Computed values

Q: What does RPBE//rev-vdW-DF2 give for the reaction NO* → N* + O* on Ru(10-15) (remark: not checked against measurements)?
A: The surface reaction energy ΔE, each adsorbate in its own cell is -2.22 eV.

Task: estimate the optB88-vdW//rev-vdW-DF2 result for *CHNH2 → *CNH2 + *H over Mo(321) (remark: not checked against measurements).
Answer: surface reaction energy ΔE, each adsorbate in its own cell -0.70 eV

Task: estimate the optB88-vdW//r2SCAN+rVV10 result for the reaction O-H* + Ru(PhEt)(Et-chd) → O-Ru(PhEt)(Et-chd·H)* (Ru(PhEt)(Et-chd) = (1-ethyl-1,4-cyclohexadiene)(ethylbenzene)ruthenium) on methylated amorphous SiO2 (a model of SiOCH), with 2.8 Si-CH3 and 1.4 OH per nm² (1.45 nm² cell) (remark: not checked against measurements; one patch of a glass that a learned potential made; the slab may have a lower form).
Answer: final-state energy with products adsorbed, relative to reactants at infinite separation -0.91 eV